DFT results

r2SCAN on HSE06 geometries run on hafnon (hafnium(IV) silicate), O vacancy defect, charge -1, spin 1/2, about Cs symmetry, nucleus: O with 1 Si at 1.63 Å and 2 Hf at 2.11 to 2.22 Å, 2.22 Å from the atom with the most spin (remark: this charge is never the stable one) finished: ¹⁷O C_Q = -3.25 MHz, net spin within the atom's Voronoi cell = 0.060 electrons
DFT (PBEsol) run on SrZnSb2 [#62], relaxed using the r2SCAN functional, b the shortest axis and a the longest (remark: without dispersion, so weakly bound layers or chains may lie too far apart; its Fermi surface is small, so slight doping could change this greatly) finished: Sharvin conductance per unit area through the (001) plane = 0.0332 ×10¹⁵ S/m², Sharvin conductance per unit area through the (100) plane = 0.0211 ×10¹⁵ S/m², Sharvin conductance per unit area through the (010) plane = 0.0544 ×10¹⁵ S/m², Sharvin conductance per unit area through the (110) plane = 0.0537 ×10¹⁵ S/m², Sharvin conductance per unit area through the (101) plane = 0.0330 ×10¹⁵ S/m², Sharvin conductance per unit area through the (011) plane = 0.0438 ×10¹⁵ S/m²
r2SCAN meta-GGA run on amorphous oxide of In and Ga in the atomic ratio 3:1, In atom (bonded to 5 O and 1 H; to 6 O without the defect; 2.05 Å from the defect) at interstitial H (charge -1; as H on metal; nearest metals In at 1.8 Å, In at 2.0 Å, Ga at 3.3 Å, Ga at 3.4 Å and Ga at 3.5 Å) (remark: such values missed their lab check, which had only other elements; a learned potential made the glass; usually not the lowest form at this charge; includes a lasting rearrangement of the glass) finished: ¹¹⁵In nuclear quadrupole coupling constant (C_Q) = -132 MHz, asymmetry η_Q of the quadrupole coupling tensor = 0.85
DFT (PBEsol) run on Be-doped rutile TiO2 with 1 Be replacing Ti and 1 O vacancy per 16 formula units, most stable configuration found, fully relaxed cell, P1 symmetry, parent rutile axes a ≤ b, monodomain response at 0 K and fixed strain (remark: the same calculation in r2SCAN+rVV10 missed its lab check; the rutile cell is partly reconstructed; the rutile cell can't hold a distortion that may lower it; the cell is polar, so this may be a frozen ferroelectric's response; undoped rutile TiO2 comes out much too soft) finished: lowest principal value of the static dielectric constant κ = 77.3, principal static dielectric constant ε_2 (ε_1 ≤ ε_2 ≤ ε_3) = 127, largest eigenvalue of the static dielectric tensor = 260
harmonic transition-state theory on optB88-vdW//rev-vdW-DF2 run on CH2CC(C)CHCHC(ads) → CH2CCCHCHC(ads) + C(ads) on mixed-terminated (Ni/Si) NiSi(111) (remark: the same calculation in rev-vdW-DF2 missed its lab check on barriers; the surface itself rearranges) finished: log₁₀(k_−1/s⁻¹), reverse step, per site with θ = 1 for each reacting adsorbate, T = 300 °C = 1.5
RPBE//r2SCAN+rVV10 run on (101)-oriented SiO2 in the alpha-cristobalite phase with 4.9 surface F atoms per nm², etch step (*O)3SiF + HCl(g) → (*O)2SiClF + *OH (HCl breaking the Si-O back bond), in-plane cell area of 1.63 nm² (remark: r2SCAN+rVV10 missed its lab check on barriers) finished: intrinsic activation barrier (referenced to the adsorbed reactants) = 1.51 eV, relative TS energy (separated reactants = 0) = 1.62 eV, reverse barrier height = 0.28 eV, largest energy rise from any state to a later one on the reaction profile (overall barrier) = 1.62 eV
r2SCAN+rVV10 run on free-standing (011) slab of polar orthorhombic (Pca21) Hf0.5Zr0.5O2 with 8 cation layers, polar axis c, Hf and Zr in alternate planes, with 2 × (F⁻ added on the positive face and O replaced by F on the negative face) per 37 Å² cell, faces named by its polarization as cut (remark: not checked against measurements; the film left that phase as it relaxed, and what it became depends on the search) finished: mean cation–anion bond length in cation layer 1 (numbered from the positively polarized face) = 2.076 Å, mean cation–anion bond length in cation layer 2 (numbered from the positively polarized face) = 2.133 Å, mean cation–anion bond length in cation layer 3 (numbered from the positively polarized face) = 2.131 Å, mean cation–anion bond length in cation layer 4 (numbered from the positively polarized face) = 2.146 Å, mean cation–anion bond length in cation layer 5 (numbered from the positively polarized face) = 2.146 Å, mean cation–anion bond length in cation layer 6 (numbered from the positively polarized face) = 2.131 Å
transition-state theory on optB88-vdW//r2SCAN+rVV10 run on bare Mo(110), reaction GaCl3 → GaCl2* + Cl* at a full inhibitor layer of (dimethylamino)trimethylsilane (bound by SiMe3(NMe2) → SiC5H14N* + ½ H2; 2.0 per nm²), less one molecule per cell,, 1.54 nm² cell, gas at 10 Pa (remark: not checked against measurements; an upper limit; other bonds change too; with estimated vibrations) finished: base-10 logarithm of the per-site net rate in s⁻¹ at 150 °C, assuming no competing reactions = 4.3, base-10 logarithm of the per-site net rate in s⁻¹ at 250 °C, assuming no competing reactions = 4.2, base-10 logarithm of the per-site net rate in s⁻¹ at 350 °C, assuming no competing reactions = 4.2
r2SCAN on HSE06 geometries run on beta-gallium sesquioxide, pair made of F replacing O and a Ga vacancy defect, charge -1, spin 1/2, on the Ga site with 4 O at a mean 1.84 Å and the O site with 3 Ga at a mean 1.91 Å, about Cs symmetry, nucleus: Ga with 4 O at 1.83 to 1.87 Å, 3.23 Å from the atom with the most spin, mean of 2 alike (remark: the isotropic part lacks core polarization; in a test radical the isotropic part was over 25% off the all-electron value) finished: isotropic hf interaction constant a of ⁶⁹Ga = -3.38 MHz, ⁶⁹Ga anisotropic hyperfine parameter b (A∥ = a + 2b) = 0.41 MHz
LAK on r2SCAN geometries run on amorphous phase of In-Ga-Zn-O with 1:3:2 cation stoichiometry, Ga atom (neighbours O at 1.82, 1.84 and 1.86 Å; nearest metal Ga at 3.04 Å; 1.7 Å from the defect) at an O vacancy (charge +1; the missing O was bonded to 3 Ga; nearest metals Ga at 1.7 Å, Ga at 1.8 Å, Ga at 1.9 Å, Zn at 3.5 Å and Zn at 3.5 Å) (remark: not checked against measurements; a learned potential made the glass; the isotropic part lacks core polarization; this form is never the stable one in HSE06) finished: isotropic average Tr(A)/3 of the ⁶⁹Ga hyperfine tensor = 533 MHz, smallest-magnitude ⁶⁹Ga A-tensor principal value = 494 MHz, ⁶⁹Ga hyperfine principal value (intermediate in magnitude) = 497 MHz, largest-magnitude ⁶⁹Ga A-tensor principal component = 609 MHz
PBEsol on HSE06 geometries run on diamond cubic Si [Fd-3m], interstitial Hf, charge +1, spin 3/2, about Td symmetry, nucleus: Si with 4 Si at 2.32 to 2.46 Å and 1 Hf at 2.52 Å, 2.52 Å from the atom with the most spin, mean of 4 alike (remark: the isotropic part lacks core polarization) finished: isotropic part of the ²⁹Si hyperfine tensor = -14.4 MHz, anisotropic ²⁹Si hyperfine constant b (A∥ = a + 2b) = -0.20 MHz
CCSD(T)//PBE0-D3(BJ) run on gas-phase reaction Ru(EtCp)Et(CO)2 + NH3 → Ru(EtCp)(NH2)(CO)2 + C2H6 (remark: not checked against measurements; the barrier from the reactants' complex may be much higher) finished: single-step enthalpy barrier at 298 K from separated reactants = 247.1 kJ/mol